compound  space group  system  theory  remark  substitution energy [eV]
NbTiGe  P4/nmm  Mn substitutional on Ti, on 1 of 8 sublattice sites  r2SCAN+rVV10  doubtful: it includes the strain energy of another functional's geometry  0.81
MnRu2Sb  Fm-3m  Cr substituting for Mn, 1 in 8  DFT (r2SCAN)  -  0.43
Ga5BAs6  P1  S substituting for As (site 5 of 6), 1 in 24  PET-OMat-S (machine-learned potential)  -  -0.30
ZnGa2S4 (zinc thiogallate)  P-42m  As substitutional on S, on 1 of 16 sublattice sites  r2SCAN+rVV10  -  2.17
Al2ZnNiIr2Zr3  Cm  Ta substitutional on Zr (site 1 of 2), on 1 of 9 sublattice sites  r2SCAN+SOC  doubtful: it includes the strain energy of another functional's geometry  0.86
Al16Co7Ti6  Fm-3m  Sc substitutional on Ti, on 1 of 6 sublattice sites  PET-OMat-S (machine-learned potential)  -  -0.14
BaBr2F8 (barium tetrafluorobromate)  I-4  S substitutional on F (site 2 of 4), on 1 of 32 sublattice sites  SevenNet-0 (machine-learned potential)  -  2.93
Hf2SnS4Se2  P3m1  Bi substituting for S (site 4 of 4), 1 in 16  DFT (LDA)  doubtful: it includes the strain energy of another functional's geometry  3.21
IrSr6Ba8  R-3  K substitutional on Ba (12-fold site), on 1 of 16 sublattice sites  PET-OMat-S (machine-learned potential)  -  0.18
Al3InB2As6  P1  Ga substitutional on Al (site 2 of 3), on 1 of 6 sublattice sites  vdW-DF3-opt1  doubtful: it includes the strain energy of another functional's geometry  0.39
MnCO3  P2/c  Sn substituting for C, 1 in 6  r2SCAN+rVV10  not the ground state; doubtful: it includes the strain energy of another functional's geometry  1.23
MoW2TaS8  Cm  Se substitutional on S (site 1 of 8), on 1 of 32 sublattice sites  HSE06+D3(BJ)  doubtful: it includes the strain energy of another functional's geometry  0.48
Ga2Al5P4As3  R3m  Si substituting for P (site 3 of 4), 1 in 16  hybrid DFT (HSE06)  doubtful: it includes the strain energy of another functional's geometry  2.87
NiPdGe  P4/nmm  Sn substitutional on Ge, on 1 of 8 sublattice sites  WC  doubtful: it includes the strain energy of another functional's geometry  0.66
IrN2  P21/c  Sb substituting for Ir, 1 in 16  mBEEF  doubtful: it includes the strain energy of another functional's geometry  1.44
layered RhLiO2  R-3m  Na substitutional on Li, on 1 of 13 sublattice sites  DFT (PBEsol)  -  0.64
In6Se5S  P3m1  Cl substitutional on S, on 1 of 4 sublattice sites  r2SCAN+D3(BJ)  -  0.75
Mg3V2O8 (magnesium orthovanadate)  R-3m  S substitutional on O (3-fold site), on 1 of 32 sublattice sites  hybrid DFT (HSE06)  -  3.63
KP2BiS6  P21  Se substitutional on S (site 2 of 6), on 1 of 24 sublattice sites  hybrid DFT (HSE06)  -  0.27
AlIn3AsSb3  Amm2  Ge substitutional on As, on 1 of 4 sublattice sites  DFT (r2SCAN)  -  1.23
CaAl4  I4/mmm  La substituting for Ca, 1 in 9  PET-OMat-S (machine-learned potential)  -  -0.79
Bi2SrO4  C2/m  H substitutional on O (site 3 of 4), on 1 of 16 sublattice sites  DFT (PBEsol)  doubtful: it includes the strain energy of another functional's geometry  3.56
La4GeBiTe2  P2/m  In substitutional on Bi, on 1 of 4 sublattice sites  hybrid DFT (HSE06)  -  1.96
CdK2P2O7  C2/c  S substitutional on O (site 3 of 4), on 1 of 14 sublattice sites  DFT (r2SCAN)  -  3.41
Fe8CrNb3  Cm  Au substitutional on Fe (site 1 of 4), on 1 of 24 sublattice sites  hybrid DFT (HSE06)  doubtful: the cell isn't fully relaxed  -0.95
ScV2B6  P6/mmm  Mn substituting for V, 1 in 12  SevenNet-0 (machine-learned potential)  -  0.85
YLaMg4  F-43m  In substitutional on Mg, on 1 of 32 sublattice sites  DFT (PBEsol)  -  -0.91
Ba3SiO5 (tribarium silicate)  P-43m  Al substitutional on Si, on 1 of 4 sublattice sites  DFT (LDA)  doubtful: it includes the strain energy of another functional's geometry  2.34
Pd7CuAs2  I4/mmm  Si substituting for As, 1 in 6  PET-OMat-S (machine-learned potential)  -  -0.91
hexagonal gallium(III) sulfide  -  Co substitutional on Ga (site 1 of 2), on 1 of 12 sublattice sites  DFT (PBEsol)  doubtful  2.13
Pt4Ni4Ge5Si3  Cm  Co substituting for Ni (next to 3 Ge and 3 Si), 1 in 8  r2SCAN-L  doubtful: it includes the strain energy of another functional's geometry  -0.01
MnWVTi  F-43m  Cr substitutional on Mn, on 1 of 8 sublattice sites  PET-OMat-S (machine-learned potential)  -  0.41